Computed values

Crystal	Symmetry	Theory	Mean In–neighbor distance (8 nearest neighbors) [angstrom]
Rh2Ni2Mg3In	Fmmm	r2SCAN meta-GGA	2.668
mercury indium tin iodide HgIn₂SnI₄	#12	r2SCAN meta-GGA	3.520
Br2 I2 In2 Pb1	#12	HSE06 hybrid DFT	3.589